Calculated properties

Formula; Symmetry; System; Method; Calculated energy band gap [eV]
rhombohedral MgB2GeO6; R-3; +4.5% shear strain between [1-100] and [0001]; evGW0@r2SCAN; 7.9
Ni2Cu4In7Sn; Pm; -; AM05; 0.0